LiSr3SbO6 in R-3c, Mn substituting for Li, 1 in 4 by PBE+U (remark: doubtful: the moment doesn't fit the electron count, so bands are partly filled on this k-mesh) → total spin magnetic moment of the cell 4.89 μB, max. atomic spin moment ms 4.613 μB
CdZnSSe in R3m, neutral Cd vacancy, 28-atom cell by revPBE (remark: doubtful: the moment doesn't fit the electron count, so bands are partly filled on this k-mesh) → total spin magnetic moment of the cell 0.604 μB, max. atomic spin moment ms 0.190 μB
In2CS in P3m1, substitutional titanium on the indium site (Ti_In) (3-fold site), under +1% of biaxial strain in the (0001) plane (on the ordered crystal's own axes), 12.5% Ti by PBE (remark: doubtful: the moment doesn't fit the electron count, so bands are partly filled on this k-mesh) → total spin magnetic moment of the cell 0.810 μB, max. atomic spin moment ms 0.455 μB
rhombohedral LaGaO3 in R-3c, neutral La vacancy, 30-atom cell by PBEsol → total spin magnetic moment of the cell 3 μB, max. atomic spin moment ms 0.380 μB
Bi2O2Se in I4/mmm, substitutional nitrogen on the oxygen site (N_O), 1 in 10 by PBEsol → total spin magnetic moment of the cell 1 μB, max. atomic spin moment ms 0.130 μB
Ga4TeSe2S in P3m1, substitutional antimony on the selenium site (Sb_Se) (site 1 of 2), 1 in 8 by r²SCAN (remark: doubtful) → total spin magnetic moment of the cell 0.000 μB, max. atomic spin moment ms 0.000 μB
rhombohedral BiAlO3 in R3c, substitutional titanium on the aluminum site (Ti_Al), 1 in 8 by PBEsol (remark: doubtful: the moment doesn't fit the electron count, so bands are partly filled on this k-mesh) → total spin magnetic moment of the cell 0.775 μB, max. atomic spin moment ms 0.452 μB
ordered Ge1.5Si1.5N4 in R3, substitutional antimony on the germanium site (Sb_Ge), 1 in 6 by mBJ (remark: doubtful) → total spin magnetic moment of the cell 1 μB
SrCaTi2O6 (strontium calcium titanium oxide) in I-42m, neutral missing oxygen atom (v_O) (site 2 of 2), 40-atom cell by r²SCAN (remark: doubtful: the moment doesn't fit the electron count, so bands are partly filled on this k-mesh) → total spin magnetic moment of the cell 1.778 μB, max. atomic spin moment ms 0.190 μB
SbSI in Pnma, Se substituting for I, 1 in 8 by LDA (remark: doubtful: the moment doesn't fit the electron count, so bands are partly filled on this k-mesh) → total spin magnetic moment of the cell 0.559 μB, max. atomic spin moment ms 0.260 μB
InGaAlAs3 (indium gallium aluminum arsenide) in P3m1, substitutional silicon on the gallium site (Si_Ga), 1 in 4 by r²SCAN (remark: doubtful) → total spin magnetic moment of the cell 0.471 μB, max. atomic spin moment ms 0.053 μB
calcite CaCO3 in R-3c, neutral missing calcium atom (v_Ca), 40-atom cell by MS2 → total spin magnetic moment of the cell 2 μB, max. atomic spin moment ms 0.148 μB